First-principles data

Task: estimate the DFT-r2SCAN result for a Mn interstitial in O3W (P2_1/c).
Answer: distance from the Mn atom to its nearest neighbour, O (charge +4) 1.90 Å, distance from the Mn atom to its nearest neighbour, O (charge +3) 1.95 Å and distance from the Mn atom to its nearest neighbour, O (charge +2) 2.09 Å

Q: What does DD-RSH-CAM give for Mn on Zn's site in ZnInGaO4 (R3m) (remark: this charge state isn't settled)?
A: The distance from the Mn atom to its nearest neighbour, O (charge +5) is 1.71 Å and the displacement of the Mn atom from the lattice site (charge +5) is 0.11 Å.